DFT results

When the (0001) rhombohedral Cu9 Zn5 surface [R-3m, no. 166] is calculated with r²SCAN, the surface formation energy is 1.26 J/m2.
We ran r²SCAN+DMFT at 600 K with a fixed double counting on monoclinic Ag1 Ni2 O4 Pd1 [C2/m, no. 12] (double counting: fixed, bands: r2scan, kelvin: 600) and found that its relative change in ρ at one-tenth of the assumed scattering rate is 26 % and its paramagnetic-state electron thermal conductivity at 600 K from dynamical mean-field theory is 10.4 W m⁻¹ K⁻¹.
We ran HSE06+D3 on Ga2GeTe [I-42d] and found that its computed Eg is 1.27 eV.
When cubic As1 Co7 [Fm-3m, no. 225] is calculated with r²SCAN, the net magnetization is 1.50 μB per atom.
We ran HSE06 on tetragonal Al1 As2 Cs1 Zn1 [I-4m2, no. 119] and found that its computed Eg is 1.14 eV.
When LiSrS [P4/nmm] is calculated with r²SCAN, the minimum plasma energy over polarizations is 1.14 eV, the ratio of the second-largest to the largest principal plasma energy is 1, the fraction of incident solar radiation absorbed by a flat surface is 72 %, the visible light transmittance of a film 10 nm thick is 72 %, the plasmonic figure of merit −ε′/ε″ at 633 nm is 0.00 and the optical reflectance for 633 nm light is 15 %.
We ran r²SCANh on monoclinic Ag1 Au2 Na3 Se3 [C2/m, no. 12] and found that its static dielectric constant κ is 7.5.
We ran PBEsol, with HSE06's band energies on tetragonal Al1 In1 Sb2 [I-42d, no. 122] (carriers: electrons) (remark: not converged) and found that its μn from full matrix elements, maximum over axes is 9800 cm²/Vs, its μn in the basal plane of a hexagonal, trigonal or tetragonal structure is 9800 cm²/Vs, its electron mobility along [001] (tetragonal) or [0001] (trigonal or hexagonal) is 8800 cm²/Vs, its electron mobility weighted by the density-of-states effective mass to the power 3/2 is 180 cm²/Vs and its electron momentum relaxation time is 430 fs.